First-principles data

When Bi2SeTe2 (space group Cm, #8) is calculated with r2SCAN+D3(BJ), the computed bandgap energy is 0.54 eV. As measured, Bi2SeTe2 (R-3m) has a band gap of 0.3 eV. We ran r2SCAN+rVV10 on AlB3N2P2 (space group P-6m2, #187) (at the lattice parameters of GaB3N2P2) and found that its computed bandgap energy is 0.26 eV.